The ligand transfer F* + CCl4 → Cl* + CFCl3, which hands Cl to a top Al atom (originally bonded to 5 F) on alpha-AlF3 (01-12), 5-fold coordinated site (surface unit cell of 1.92 nm²) was studied in r2SCAN+rVV10 (remark: the ligand ends on another atom), where its Cl-Al distance after reaction between the atoms meant to be bonded equals 3.82 Å.

Within DD-PBE0 on r2SCAN geometries, Rh interstitial in a-ZrSiO4 (charge state +3, EF at midgap, averaged over the lowest-energy site of each cell) (remark: not checked against measurements; a learned potential made the glass) is found to have a dissolution energy with respect to a free Rh atom of -2.07 eV.

Within PBEsol ΔSCF on r2SCAN+rVV10 geometries, a Cl atom (bonded to 2 Al) of intact adsorbed [AlMe2Cl]2 on α-cristobalite SiO2 (101) with silanol number αOH = 4.9 nm⁻² (single silanols) (adsorption density 0.61 nm⁻²) (remark: not checked against measurements; partly dissociated, with a bond stretched by over 18%) is found to have a core-level Cl 2p3/2 binding-energy shift (relative to Cl bonded to 2 Al in gaseous [AlMe2Cl]2) of -0.80 eV.

the reaction Ru(cymene)(chd)* + O* → Ru(chd)* + cyclo[C(CH(CH3)2)CH(O)CHC(CH3)CHCH]* on Ru(0001) precovered with 5.0 O per nm² (1.59 nm² cell, chd: 1,3-cyclohexadiene, cymene: p-cymene) was studied in optB88-vdW//rev-vdW-DF2 (remark: the same calculation in rev-vdW-DF2 missed its lab check on clean surfaces' barriers; only an estimate, as no saddle converged; the clean surface's cell may differ in width; the clean surface's value is doubtful), where its transition-state energy relative to that on the clean surface, both referenced to the gas phase equals 0.94 eV.

Within r2SCAN+rVV10, the reaction O-H* + SiF4 → O-SiF3* + HF (first ligand exchange) on α-Al2O3(0001) bearing 15.3 bridging OH per nm² (hydroxylated) (1.37 nm² surface cell) (remark: includes a rearrangement of the surface) is found to have a ZPE correction to E_ads (before reaction) of 0.02 eV.

Within B3LYP-D4/C-PCM, the cleavage of the Nb–O bond by H2O2 (O–O bond retained) in water for the NbO(OH)2-ONbO(OH)2 cluster model of Nb2O5 (3 extra explicit H2O, [etchant] = 1 M, incoming ligand coordinates to the metal first) (remark: this method missed its lab check; another path, with a much lower barrier, may be taken instead; rough, as its top isn't a saddle; the metal has fewer neighbors than in many solids, so may react far more easily than its film; the metal may hold too few waters; ωB97M-V's barriers on metals are below measured ones; forms with a further bridge, which can be much lower, were left out) is found to have a free energy rise between the two structures that determine the ωB97M-V barrier (25 °C) of 32.8 kJ/mol.

Within r²SCAN, the (100) surface of TiSi (Pnma) (FeB-type structure, axes b < c < a, 19.5 Å slab, with a stepped cut in a cell of 4.99 × 7.26 Å, on one of the slab's two faces, for the Ti atom 2.02 Å below the outermost atom) (remark: r2SCAN probably overstates the clean faces' magnetism) is found to have a partial charge from Bader analysis of 1.22 e, a shortest titanium-silicon distance of 2.528 Å and a local magnetic moment of 0.14 Bohr magnetons.

Al at the Mg position (AlMg) in tetragonal MgZnSe2 (#115) (ordered alloy) was studied in DD-RSH-CAM + a hydrogenic model with r2SCAN's band mass (remark: this method missed its lab check), where its transition level ε(+/0) measured from the VBM equals 3.71 eV and its transition level ε(+/0) measured down from the CBM equals 0.04 eV.

Within HSE, Na at the Mg position (NaMg) in MgO (charge 0, spin 1/2, about Cs symmetry, nucleus: O with 5 Mg at 2.02 to 2.12 Å and 1 Na at 2.21 Å, 3.09 Å from the atom with the most spin, mean of 2 alike) (remark: HSE06, which gave the structure, may spread the hole too far; its structure isn't quite that of the measured centre) is found to have a l = 1 component of the spin population in the atom's PAW sphere of 0.034 electrons.

Within harmonic transition-state theory on optB88-vdW//rev-vdW-DF2, the elementary step CH3CH(CH3)OH* → CH3CH(CH2)OH* + H* on C6H6-covered Mo(110) with 1.7 preadsorbed C6H6 per nm² (1.75 nm² surface supercell) (remark: the same calculation in rev-vdW-DF2 missed its lab check on clean surfaces' barriers; may be too fast, as any rise to the separated fragments isn't counted) is found to have a log10 k_fwd (s⁻¹) at 200 °C of 3.3, a log10 k_fwd (s⁻¹) at 300 °C of 4.8 and a log10 k_fwd (s⁻¹) at 400 °C of 6.0.

Within r²SCAN, a Si dangling bond (backed by two O and one Si) with added Cl near the interface of SiO2 on Si(001) (model 2) (0.9 Å into the amorphous SiO2 from interface 1) (remark: one site in one model; a nearby site is lower; a lower state of another sort isn't counted; the site was built around H, so may be tight; a lower structure may be missing; not checked against measurements) is found to have a Cl binding energy at fixed charge state q = 0 (free-atom reference, positive = bound) of 4.44 eV.

An O atom (bonded to 1 In and 2 Ga; 2.70 Å from the defect) at an O vacancy (charge 0; the missing O was bonded to 1 In, 1 Ga and 1 Zn; nearest metals In at 2.3 Å, Zn at 2.3 Å, Ga at 2.6 Å, Ga at 2.6 Å and Zn at 3.2 Å) in amorphous indium gallium zinc oxide with an atomic ratio of In:Ga:Zn = 1:4:1 was studied in LAK on r2SCAN geometries (remark: such values missed their lab check; a learned potential made the glass; it may ionize in a larger cell; includes a lasting rearrangement of the glass), where its electric quadrupole coupling constant C_Q of the O-17 nucleus equals 4.46 MHz.

Within r2SCAN+rVV10//rev-vdW-DF2, Al(N(CH3)2)2(EtCp) adsorbed on Al-terminated Ni2Al3(10-11) (remark: the same calculation in rev-vdW-DF2 missed its lab check on binding energies; an adsorbate's ring lies on the surface, and has nearly left its metal) is found to have a G_ads (harmonic), 10 Pa, 200 °C of -1.80 eV, a G_ads (harmonic), 10 Pa, 300 °C of -1.43 eV and a G_ads (harmonic), 10 Pa, 400 °C of -1.06 eV.

Ge,Ce-codoped polar orthorhombic Hf0.5Zr0.5O2 (Pca2₁) with 3.12% Ge and 3.12% Ce on the cation sites (stress-free, Hf15Zr15GeCeO64 SQS supercell, one configuration) was studied in r²SCAN (remark: not checked against measurements), where its lattice parameter a equals 5.286 Å, its b-axis lattice parameter equals 5.053 Å and its lattice constant c equals 5.087 Å.

Within HSE, tetragonal P42/nmc Hf0.5Zr0.5O2 with Eu substituting 12.5% of the cation sites and charge-compensating vacancies on 3.12% of the O sites (stress-free, Hf14Zr14Eu4O62 SQS supercell, one configuration) (remark: the same calculation in r2SCAN+rVV10 missed its lab check; the tetragonal cell is distorted, and is tetragonal only on average; nearer to cubic than to tetragonal) is found to have a mean static dielectric constant at fixed strain of 30.2, an ε_min^S (static, smallest principal value) of 25.6, an intermediate principal static κ at fixed strain of 30.3 and a highest principal static k value at fixed strain of 34.6.

An In atom (bonded to 5 O; 2.78 Å from the defect) at an O vacancy holding two H (charge +2; as one H on metal and a hydroxyl; the missing O was bonded to 3 In and 1 Ga; nearest metals Ga at 1.8 Å, In at 2.2 Å, In at 2.5 Å, In at 2.8 Å and In at 3.6 Å) in amorphous indium gallium zinc oxide with an atomic ratio of In:Ga:Zn = 10:1:1 was studied in r²SCAN (remark: such values missed their lab check, which had only other elements; a learned potential made the glass; includes a lasting rearrangement of the glass; the sign means little, as η is near 1), where its nuclear quadrupole interaction constant C_Q(¹¹⁵In) equals 133 MHz and its quadrupolar asymmetry equals 0.95.

Within LAK on r2SCAN geometries, an O atom (bonded to 1 In, 1 Ga and 2 Zn; 2.51 Å from the defect) at an O vacancy (charge 0; the missing O was bonded to 2 Ga and 2 Zn; nearest metals Ga at 1.5 Å, Ga at 1.6 Å, Zn at 2.5 Å, Zn at 2.8 Å and Zn at 3.3 Å) in amorphous In-Ga-Zn oxide (In:Ga:Zn = 1:1:4) (remark: such values missed their lab check; a learned potential made the glass; includes a lasting rearrangement of the glass; the sign means little, as η is near 1) is found to have an electric quadrupole coupling constant C_Q of the O-17 nucleus of 1.80 MHz.

O_i in a-In-Ga-Zn-O (In:Ga:Zn = 5:1:6) (at a site where it rests at charge 0 as a peroxide ion, with O bonded to In at 2.17 Å, Zn at 2.21 Å, In at 2.55 Å, and O bonded to In at 2.13 Å, In at 2.38 Å, In at 2.41 Å) was studied in DD-PBE0 (remark: a learned potential made the glass; not checked against measurements, and a related check on crystals missed; a single hole may be bound too weakly; one site in one model; a lower form of another sort isn't counted), where its transition level ε(−/2−) measured down from the CBM equals 1.75 eV and its transition level ε(−/2−) measured from the VBM equals 1.08 eV.

An In atom (with a share of the trapped electrons; neighbours O at 2.13, 2.18, 2.20 and 2.23 Å; nearest metal In at 2.85 Å; 1.86 Å from the defect) at an O vacancy holding one H (charge -1; as H on metal; the missing O was bonded to 3 In; nearest metals In at 1.9 Å, In at 2.0 Å, In at 2.7 Å, Zn at 3.0 Å and Zn at 3.1 Å) in amorphous indium zinc oxide with an atomic In:Zn ratio of 2:1 was studied in r²SCAN (remark: not checked against measurements; a learned potential made the glass; it may ionize in a larger cell; metals trap two of the electrons, and in HSE06 such forms are almost never as stable as charge +1; without the cell's charged background, about 0.2 eV higher per unit of positive charge; with the core hole its sign may differ), where its In 1s BE shift (initial state only) vs. mean In BE of the defect-free film equals 0.10 eV and its initial-state In 1s core-level binding energy shift relative to the same atom in the defect-free structure equals 0.46 eV.

Se at the O position (SeO) in monoclinic ZrO2 (#14) (Wyckoff position 4e, coordinated by 3 Zr and 1 O at an average distance of 2.21 Å) was studied in HSE, where its distance between Se and its nearest neighbor Zr in the -2 charge state equals 2.46 Å and its off-center displacement of Se (charge state -2) equals 1.20 Å.

monolayer GaSe-type GaTe on a polar monolayer of α-In2Se3 (1×1 on 1×1 cells, the polar layer strained to fit, the polar layer's dipole towards GaSe-type GaTe, which lies on its fourfold side) was studied in rev-vdW-DF2 (remark: not checked against measurements; sensitive to the choice of valence shells), where its interlayer binding energy Eb equals 16.52 meV/Å² and its vertical separation between the closest atomic planes of neighboring layers equals 3.120 Å.

H_i near the HfO2/InP(001) interface with In termination (6.2 Å into the InP from interface 2, the lower cation-terminated (001) face of InP against HfO2, bonded to 1 P at charge +1, bonded to 1 In at charge -1) was studied in r²SCAN (remark: one site in one model; its depth differs with its charge; the same calculation in HSE06 missed its lab check), where its effective Hubbard correlation energy U of the defect at charge 0 equals -0.68 eV.

A surface O atom (bonded to 2 Hf, and to C of the adsorbate; 0.1 Å above the adsorbate-free surface's top heavy atom) beside intact adsorbed hexafluorobutadiene on clean monoclinic HfO2(-111) surface (adsorption density 0.76 nm⁻²) was studied in PBEsol ΔSCF on r2SCAN+rVV10 geometries (remark: its lab check passed, but had no case like this; at best metastable, as a reacted form is lower), where its binding energy Eb of the oxygen 1s level with respect to the vacuum level of the surface without adsorbates (calibrated to one measured line) equals 537.59 eV and its O 1s core-level shift with respect to the substrate line equals 1.94 eV.

One N2 molecule in amorphous Y2O3 network was studied in transition-state theory on rev-vdW-DF2 on r2SCAN+rVV10 geometries (remark: not checked against measurements; a learned potential made the glass; uncertain by an order of magnitude or more; a real film may be far more permeable; in some cells the gas is partly an ion, which semilocal DFT favours, or a lower path may be missing, or one of the path's saddles is unconfirmed, so the barrier may be too low), where its log10 P (P in mol m⁻¹ s⁻¹ Pa⁻¹, dilute gas, 25 °C, median of 5 cells) equals -72.5, its log10 P (P in mol m⁻¹ s⁻¹ Pa⁻¹, dilute gas, 200 °C, median of 5 cells) equals -51.6 and its log10 P (P in mol m⁻¹ s⁻¹ Pa⁻¹, dilute gas, 400 °C, median of 5 cells) equals -40.9.

Within LAK on r2SCAN geometries, a Ga atom (bonded to 4 O; 3.17 Å from the defect) at interstitial H (charge -1; as H on metal; nearest metals In at 2.0 Å, In at 2.0 Å, Zn at 2.6 Å, Zn at 3.0 Å and Ga at 3.2 Å) in amorphous In-Ga-Zn oxide (In:Ga:Zn = 5:1:3) (remark: such values missed their lab check; a learned potential made the glass; usually not the lowest form at this charge) is found to have a ⁷¹Ga QCC (C_Q) of 22.9 MHz.

Within r2SCAN ΔSCF on r2SCAN+rVV10 geometries, an N atom (bonded to 2 C and Ti) of intact adsorbed Ti(NMe2)4 on pristine (0001) facet of β-phase Si3N4 (adsorption density 0.67 nm⁻²) (remark: its lab check passed, but had no case like this; the surface is metastable, as it has a lower form; at best metastable, as a reacted form is lower) is found to have a N 1s CLS in the initial-state approximation, relative to the substrate peak of 2.47 eV.

Within CCSD(T)//ωB97X-D3(BJ), the gas-phase dissociative ionization e⁻ + Se(NHMe)(NEtMe) → Se(NHMe)⁺ + NEtMe + 2 e⁻ (remark: not checked against measurements) is found to have a thermodynamic threshold energy at 0 K of 9.90 eV.

Within RPBE on r2SCAN geometries, the Ga primary knock-on atom (PKA) in cubic GaSb (#216) (primary knock-on atom with 4 bonds to Sb, initial kinetic energy 6.91 eV, directed along [0.34 0.92 -1], 49° from head-on with a bonded neighbor, aimed 1.1 Å wide of the Ga atom 4.2 Å ahead, one 144-atom simulation at 0 K) (remark: not checked against measurements) is found to have an excess potential energy ΔE_pot over the pristine lattice at the trajectory's highest-energy snapshot of 5.22 eV.

Within r²SCAN, an In atom (bonded to 5 O; 3.32 Å from the defect) at an O vacancy holding one H (charge -1; as H on metal; the missing O was bonded to 1 In and 3 Zn; nearest metals Zn at 2.2 Å, Zn at 2.2 Å, Zn at 2.2 Å, In at 2.3 Å and Zn at 2.7 Å) in amorphous indium zinc oxide with an atomic In:Zn ratio of 1:1 (remark: such values missed their lab check, which had only other elements; a learned potential made the glass; it may ionize in a larger cell; metals trap two of the electrons, and in HSE06 such forms are almost never as stable as charge +1; the sign means little, as η is near 1) is found to have a nuclear quadrupole interaction constant C_Q(¹¹⁵In) of -120 MHz and a quadrupolar asymmetry of 0.90.

Within DD-RSH-CAM, Au on Bi's site in rhombohedral Bi2Te3 (R-3m) (remark: this charge state isn't settled) is found to have a distance between Au and its nearest neighbor Te in the -2 charge state of 2.68 Å and an off-center displacement of Au (charge state -2) of 1.31 Å.

Within r2SCAN-D4//ωB97X-D3(BJ), gas-phase Co(acac)2 + NH2 -> Co(CH3C(O)CHC(CH2)O)(acac) + NH3 (acac: acetylacetonate) (remark: the same calculation in ωB97M-V missed its lab check on transition metals' reaction enthalpies) is found to have a molar reaction enthalpy ΔrH at T = 298 K of -63.0 kJ/mol.

A Ni atom (in C3NiO3; bonded to 3 C, and to 3 Ir of the surface) of the adsorbed product of the step Ni(CO)4 → Ni(CO)3* + CO* on bare Ir(111) (coverage 0.98 per nm²) was studied in r2SCAN ΔSCF on r2SCAN+rVV10 geometries (remark: not checked against measurements; the product may have lower forms; less sure for a transition metal in a compound), where its EB(Ni 2p3/2) + Φ(adsorbate-free surface) − EB(Ni 2p3/2 of Ni bonded to 4 C in gas-phase Ni(CO)4) equals -3.32 eV, its initial-state Ni 2p3/2 binding energy shift (vs. Ni bound to 4 C in gaseous Ni(CO)4, work function of the adsorbate-free surface added) equals -0.80 eV and its final-state (FS) term of the Ni 2p3/2 CLS (ref. Ni bound to 4 C in Ni(CO)4 gas, adsorbate-free surface WF added) equals -2.52 eV.